First-principles data

Ni3HfSi4 (space group Pm); SOGGA (remark: doubtful: it includes the strain energy of another functional's geometry); E_f: -0.6 eV per atom
Cu7PtIn (space group Imm2); BLYP (remark: doubtful: it includes the strain energy of another functional's geometry); E_f: 0.0 eV per atom
LaFeIrSi2 (space group C2); optB88-vdW (remark: doubtful: it includes the strain energy of another functional's geometry); E_f: -0.8 eV per atom
In5Ag (space group P4/mmm); GGA-PBEsol; E_f: 0.0 eV per atom
Co3HfSi4 (space group Pm); PET-OMat-S (machine-learned potential) (remark: doubtful: it relaxed to a cell whose proportions differ from the given one's by over 8%); E_f: -0.4 eV per atom
Fe2RuMn3Ni2 (space group R3m); PET-OMat-S (machine-learned potential); E_f: 0.1 eV per atom
Ni4W (space group I4/m); r2SCAN meta-GGA; E_f: -0.1 eV per atom
Pt2SrBaGe6 (space group Amm2); GGA-PBEsol; E_f: -0.7 eV per atom